DFT results

Compound & Symmetry & Case & Method & Remark & Result & experiment \\
\hline
HfPt6Cu & P4/mmm & neutral Pt-on-Cu antisite, supercell size: 32 atoms & r2SCAN & - & average outward movement of the atoms coordinating the defect site 0.022 angstrom; maximum host-atom displacement Δr_max 0.042 angstrom & - \\
B2 MnPd & Pm-3m & - & AM05 & - & density of states within about 0.4 eV of the Fermi energy 0.645 states/eV per atom; highest spin moment of any atom 3.852 Bohr magnetons & MnPd (CuAuI type, P4/mmm): ordered moment 4.4 μB (for Mn, 298 K, neutron diffraction) \\
GeSi4C2 & Cm & - & r2SCAN & - & density of states within about 0.4 eV of the Fermi energy 0.162 states/eV per atom & - \\
TaNiAl2 (110) & P4/mmm & 10.0 Å thick film & vdW-DF-C09 & - & density of states within about 0.2 eV of the Fermi energy 0.475 states/eV per atom & - \\
Pd2Au4In3 (001) & C2/c & 7.6 Å thick film & HSE06 & doubtful: it includes the strain energy of another functional's geometry & surface energy γ 0.83 J m-2 & - \\
YFeSi (100) & P4/nmm & 12.0 Å thick film & PBEsol+DMFT & - & max. long-lived d moment (PM state) 1.130 Bohr magnetons; largest instantaneous d-shell magnetic moment 1.945 Bohr magnetons; effective mass enhancement 1.888 & - \\
Na2ZrTeO6 & R-3 & In incorporated on the Zr sublattice, site fraction 1/4 & r2SCAN & - & reflectivity at 589 nm 8.716 %; refractive index n (λ = 589 nm) 1.837; k at 589 nm 0.020; refractive index n (λ = 193 nm) 2.156; k at 193 nm 0.883 & - \\
Fr2Sb3 & Fmmm & - & HSE06 & - & V/N 52.5 Å³ per atom & - \\